First-principles data

Ga₂AlPN₂ (P3m1, No. 156)
functional: HSE06
remark: doubtful: it includes the strain energy of another functional's geometry
ΔE_f: -0.44 eV per atom

intermetallic PdAuAgIn (P4₂/mmc, No. 131)
functional: SevenNet-0 (machine-learned potential)
second-order elastic constant C44: 19.73 GPa
ν_H: 0.433
v_L (polycrystal): 3.342 km s⁻¹
S-wave velocity of the polycrystalline material: 1.147 km s⁻¹
elastic-constant Debye temperature T_D: 148.2 K

intermetallic BaMgIn₃ (I4̄m2, No. 119), +1% biaxial strain in the (001) plane
functional: r2SCAN-L
near-Fermi-level density of states (DOS, window half-width ≈ 0.2 eV): 0.349 states/eV per atom
mean in-plane stress (negative in compression): 0.716 GPa

intermetallic Hf₂AgNi₃Al₂ (P4̄m2, No. 115)
functional: PET-OMat-S (machine-learned potential)
remark: without LO-TO splitting
highest-frequency Γ mode without LO–TO splitting: 283 1/cm

manganese germanide (MnGe₄) (Im3̄m, No. 229)
functional: r²SCAN
near-Fermi-level density of states (DOS, window half-width ≈ 0.2 eV): 0.445 states/eV per atom
spin polarization near E_F: 22.37 %
maximum local spin moment: 3.244 μB

BeZn3Te4 (P-4m2), +2.4% biaxial strain in the (100) plane
functional: r²SCAN
low-frequency dielectric constant: 10.4

GaPOS₃ (P1, No. 1)
functional: r²SCAN
remark: doubtful
harmonic average of the effective mass of holes over crystal directions: 1.524 m_0

titanium germanide (TiGe) (Immm, No. 71)
functional: PET-MAD-S 1.6 (machine-learned potential)
remark: without LO-TO splitting
highest-frequency Γ mode without LO–TO splitting: 318 1/cm